Simulation summary

| crystal | symmetry | system | method | remark | result |
|---|---|---|---|---|---|
| β-SbO2 | C2/c | S on O's site, site 8f at 0.19 0.45 0.68 | r²SCAN with HSE06 band edges | - | zero-phonon line for electron capture in charge state +1 2.51 eV; E_rel (e⁻ capture at q = +1) 0.64 eV; mean phonon energy of the q → q − 1 electron-capture transition with q = +1 57 meV; lower limit of the Huang-Rhys parameter for electron capture at q = +1 11.3; classical activation energy for non-radiative electron capture by a centre of charge +1 1.35 eV; photoluminescence peak energy for radiative recombination of a conduction-band electron with the defect in charge state +1 1.86 eV |
| Y3Co2Ge3 | Cmcm | (001) surface, ending in YGe over Y | r2SCAN meta-GGA | - | vacuum work function 3.07 eV |
| C2 F3 Li1 N4 Pr2 | C2/c | V_C^{×}, C-rich | r2SCAN meta-GGA | - | formation energy before relaxation 8.30 eV; change in net magnetisation with 4f moments omitted 2 μ_B |
| Ru0.133Ge0.867Te | R3m | substitutionally disordered alloy | r²SCAN+rVV10 | - | average volume per atom 25.6 Å³/atom |
| Ge2 Sb2 Te5(010) slab | Cm | top layer Ge2 Sb2 Te5, then Ge2 Sb2 Te5 | r²SCAN+rVV10 | - | vertical relaxation of surface germanium (negative towards the centre of the slab) -0.27 Å; vertical relaxation of surface antimony (negative towards the centre of the slab) -0.13 Å |
| indium gallium zinc oxide InGaZnO4 | P2/m | (Si_Ga–F_i) defect complex, an ordered alloy | PBE0 | Si_Ga–F_i(0) can rearrange into a lower defect; Si_Ga–F_i can rearrange into a lower defect | donor level (+/0) above Ev 0.94 eV |
| Ca2Bi2O5 | P21/c | Bi vacancy | HSE06 hybrid DFT | By its imaginary polar vibration the perfect crystal would distort at 0 K, and these numbers are for the undistorted form | transition level (−/3−) above Ev 1.03 eV; transition level (−/3−) below Ec 1.86 eV |
| S3 Sb4 Se3 | Pmc2_1 | H_i | r²SCAN+rVV10 with HSE06 band edges | - | transition level (+/−) above Ev 1.11 eV; transition level (+/−) below Ec 0.38 eV |
| Ag2InGaSe4 | #82 | Er incorporated on the Ag sublattice, position 2a, x/a = 0, y/b = 0, z/c = 0 | HSE06 hybrid DFT | further charges may be stable; 4f levels left out | double donor level (2+/+) above Ev 1.14 eV; double donor level (2+/+) below Ec 0.05 eV; donor level (+/0) above Ev 1.17 eV; donor level (+/0) below Ec 0.01 eV |
| Cl1 Lu1 Se1 | Pmmn | - | r²SCAN+rVV10 | - | monolayer thickness t (top to bottom atomic plane) 5.66 Å; center-to-center distance between adjacent layers in the bulk 7.50 Å; shortest interatomic distance between layers 3.79 Å |
| Ag4 Ge2 Mn1 S7(11-1) slab | Cc | top layer S, then Ag, from the bulk band edges | HSE06 hybrid DFT | - | ionisation energy 6.37 eV |
| As1 P1 Sn1 Zn1 | I2_12_12_1 | Mn_Sn | r²SCAN with HSE06 band edges | further charges may be stable | acceptor level (0/−) above Ev 0.25 eV; acceptor level (0/−) below Ec 0.89 eV; double acceptor level (−/2−) above Ev 0.62 eV; double acceptor level (−/2−) below Ec 0.52 eV |